When interstitial O in amorphous InGaZnO4 (cooling rate of 3 × 10¹² K/s) (where the defect of charge 0 is a peroxide species, first O coordinated to Ga at 1.98 Å and In at 2.13 Å, second to Zn at 2.01 Å and In at 2.23 Å) is calculated with HSE06 (relaxed in HSE06) (remark: a learned potential made the glass; not checked against measurements, and a related check on crystals missed; one site in one model), the transition level below conduction band (0/-1) is 0.87 eV, the transition level below conduction band (-1/-2) is 1.13 eV, the transition level above valence band (0/-2) is 1.70 eV, the transition level above valence band (0/-1) is 1.83 eV and the transition level above valence band (-1/-2) is 1.57 eV.